Computed values

- Li2InGaS4 (space group I-4), Ge substituting for In, 1 in 4: DFT-PBEsol (remark: doubtful) net spin moment of the cell 0.109 μB, largest spin moment on one atom 0.021 μB
- (11-20)-oriented AlSiCN surface (space group P3m1), slab thickness = 9.3 Å: DFT-PBEsol electron affinity 3.2 eV
- ZrPtSSe3 (space group Pm), neutral sulfur-on-platinum antisite defect (S_Pt), 24-atom cell, chemical potentials of the pure elements: DFT (LDA) (remark: doubtful: it includes the strain energy of another functional's geometry) defect formation energy 1.6 eV
- SnTiO3 (space group P21/m): MS1 (remark: doubtful: it includes the strain energy of another functional's geometry) energy of formation -2.4 eV/atom
- BaZrGeO5 (space group C2/c), bismuth replacing germanium (Bi_Ge), 1 out of 4: SCAN+rVV10 net spin moment of the cell 1 μB, largest spin moment on one atom 0.218 μB
- GaAl4As2Sb3 (space group I-4m2): DFT-r2SCAN lattice constant a 4.228 Å, lattice constant c 29.88 Å
- Zr4AlGe7 (space group C2), neutral aluminum vacancy (V_Al), 48-atom cell, chemical potentials of the pure elements: DFT-PBEsol (remark: doubtful: it relaxed to a cell whose proportions differ from the given one's by over 8%) defect formation energy 2.0 eV
- Mg3Zn4O7 (space group Imm2), Ca substituting for Mg (site 2 of 2), 1 in 6: DFT-HSE06 calculated widest gap near the Fermi level 3.361 eV, calculated gap between filled and empty levels 3.361 eV